{"formula": "In2GaAl2P5", "sg": "R3m", "case": "(11-20) surface, 6.0 Å film", "xc": "LAK", "calculated minimum direct energy gap [eV]": 1.104}
{"formula": "ScInN2", "sg": "R-3m", "case": "(11-20) surface, 8.1 Å film", "xc": "MACE-MPA-0 (machine-learned potential)", "surface energy [J m-2]": 1.67}
{"formula": "Co1 Fe1 Ni1", "sg": "P3m1, No. 156", "case": "neutral iron monovacancy, 27-atom supercell", "xc": "r²SCAN", "density of states within about 0.4 eV of the Fermi energy [states/eV per atom]": 0.938, "spin polarisation of the electronic states near the Fermi level [%]": -71.85, "net spin magnetisation per cell [μB]": 46.05, "largest atomic spin magnetic moment [μB]": 2.939}
{"formula": "hcp Hf", "sg": "P6₃/mmc, No. 194", "xc": "PBE", "density of states within about 0.2 eV of the Fermi energy [states/eV per atom]": 0.781, "mean Fermi speed [10⁵ m/s]": 4.009}
{"formula": "Nb1 Se4 W1", "sg": "Pmn2₁, No. 31", "case": "2D slab, 1L", "xc": "LDA", "work function Φ [eV]": 5.87}
{"formula": "vacancy-ordered double perovskite Rb₂SnBr₆", "case": "barium atom occupying a rubidium lattice site, 1-in-8 replacement", "xc": "SCAN", "remark": "doubtful: it includes the strain energy of another functional's geometry", "substitution energy E_sub [eV]": -1.90}
{"formula": "half-Heusler LaPtBi", "sg": "F-43m", "xc": "r²SCAN", "calculated highest occupied to lowest unoccupied eigenvalue gap [eV]": 0.000}
{"formula": "IrO2", "sg": "P42/mnm", "case": "In substituting for Ir, 1 in 8", "xc": "PET-OMAD-S (machine-learned potential)", "substitution energy E_sub [eV]": -1.04}
{"formula": "ordered Mg₀.₂₅Cd₀.₅Zn₀.₂₅O", "sg": "P3m1, No. 156", "xc": "HSE06@PBE", "calculated width of the largest electronic gap close to E_F [eV]": 1.547, "calculated highest occupied to lowest unoccupied eigenvalue gap [eV]": 1.547}
{"formula": "tetragonal SnO", "case": "2D slab, 4L", "xc": "LDA", "E_vac − E_CBM [eV]": 4.28, "observed": "SnO (P4/nmm): electron affinity 3.8 eV (printed film about 4 nm thick, UPS)"}
{"formula": "CdSnS2", "sg": "R3m", "case": "sheet, 3 layers", "xc": "r2SCAN+D3(BJ)", "energy of cleavage [J m-2]": 0.36}
{"formula": "NiBr2", "sg": "R-3m", "case": "sheet, 1 layer", "xc": "HSE03", "net magnetization [μ_B/atom]": 0.67}